DFT results

According to r2SCAN meta-GGA, an O atom (bonded to 2 In and 1 Ga; 3.76 Å from the defect) at an O vacancy (charge +2; the missing O was bonded to 2 In, 1 Ga and 1 Zn; nearest metals In at 2.3 Å, Zn at 2.5 Å, In at 3.0 Å, Ga at 3.3 Å and Ga at 3.4 Å) in amorphous InGaZnO4 (cooled at 270 K/ps) (remark: not checked against measurements; a learned potential made the glass; includes a lasting rearrangement of the glass; without the cell's charged background, about 0.2 eV higher per unit of positive charge; with the core hole its sign may differ) has an initial-state O 1s core-level binding energy shift relative to the O average in the defect-free film of -0.22 eV and a defect-induced initial-state shift in the O 1s binding energy of the same atom of 0.15 eV.